Formula & Symmetry & System & Functional & Mean atomic volume [Å³ per atom] \\
\hline
Ba2PtCuSb2 & P-6m2 & +1.5% biaxial strain in the (0001) plane & MACE-MPA-0 (machine-learned potential) & 30 \\
C5H10CdN4O4S2 & P2_12_12_1, #19 & - & CHGNet 0.3.0+D3(BJ) (machine-learned potential) & 11 \\
LiCoC2O6 & R-3, #148 & - & PET-OMat-S (machine-learned potential) & 9 \\
Sr2SbTaO6 & R-3, #148 & at 6 GPa & PET-OMAD-S (machine-learned potential) & 14 \\